Formula  Symmetry  Functional  Volume [Å³/atom]
Br6CdRbSb  #149  optPBE-vdW  37.9
GeLa2Pt2Si3  #38  DFT (r2SCAN)  20.0